Computed values

## NiAgAl3 in I4mm
DFT (PBEsol) results
density of states within about 0.4 eV of the Fermi energy: 0.425 states/eV per atom

## Pb2CdSeTe2 in C2/m, neutral Pb vacancy defect (VPb) (next to 1 Se and 5 Te), 36 atoms per supercell
r2SCAN+rVV10 results
calculated maximum bandgap in the neighbourhood of the Fermi energy: 0.221 eV
calculated E_gap (HOMO-LUMO): 0.000 eV

## BaAg2Al, (11-20) film, about 11 Å thick (on the ordered crystal's own axes)
BEEF-vdW results
E_vac − E_F: 3.5 eV

## CrFeRh14 in P4/mmm, neutral Rh vacancy (site 5 of 5), 32-atom cell, from the pure elements
SevenNet-0 (machine-learned potential) results
formation enthalpy: 1.4 eV

## Cd3Zn3S4Se2 in P-4m2, neutral antisite Cd on the Zn sublattice (CdZn) (next to 2 S and 2 Se), 24 atoms per supercell, pure elements as reference
hybrid DFT (HSE06) results
remark: doubtful: it includes the strain energy of another functional's geometry
formation enthalpy: 0.4 eV

## BaAgBiS3 in P2_1/m
optB88-vdW results
remark: doubtful: it includes the strain energy of another functional's geometry
ΔH_f: -1.1 eV atom⁻¹

## L21 Zr2TiAl
DFT (r2SCAN) results
density of states within about 0.2 eV of the Fermi energy: 0.730 states/eV per atom
mean Fermi speed: 3.114 10⁵ m/s
spin polarization near the Fermi level: -31.32 %
largest on-site spin moment: 1.780 Bohr magnetons

## Zn2ZrGe2 in Cmcm, (001) slab, 9.5 Å thin film
SG4 results
density of states within about 0.2 eV of the Fermi energy: 0.468 states/eV per atom